compound  symmetry  case  theory  remark  formation energy E$_{f}$ [eV]
Al$_{7}$P$_{4}$As$_{3}$  Cm  As$_{\mathrm{Al}}^{0}$ (site 2 of 7), 42-atom supercell, elemental reference states  GGA-PBEsol  -  2.48
BaMg$_{2}$LaCo  P4/mmm  V$_{\mathrm{Co}}^{0}$, 30-atom supercell, elemental reference states  GGA-PBEsol  -  -0.01
La5YAs6  C2/m  neutral As vacancy (site 1 of 2), 36-atom cell, from the pure elements  HSE06 hybrid DFT  doubtful: it includes the strain energy of another functional's geometry  3.53
ordered PbS$_{0.75}$Se$_{0.25}$  P$\bar{1}$  V$_{\mathrm{Pb}}^{0}$ (next to 4 S and 2 Se), 32-atom supercell, elemental reference states  vdW-DF3-opt2  doubtful: it includes the strain energy of another functional's geometry  2.39
Hf$_{2}$Mn$_{3}$Ga  R$\bar{3}$m  Hf$_{\mathrm{Mn}}^{0}$, 24-atom supercell, elemental reference states  PET-OMat-S (machine-learned potential)  -  1.43
LaPt$_{3}$Al$_{2}$  P6/mmm  V$_{\mathrm{Al}}^{0}$, 36-atom supercell, elemental reference states  GGA-PBEsol  -  2.08
WPt$_{3}$  Pmmn  V$_{\mathrm{Pt}}^{0}$ (site 2 of 2), in the tungsten-rich limit, using a cell of 32 atoms  PET-OMat-S (machine-learned potential)  -  1.43
CaSn$_{2}$Sb  P4/mmm  V$_{\mathrm{Sn}}^{0}$, 32-atom supercell, elemental reference states  MACE-MPA-0 (machine-learned potential)  -  0.23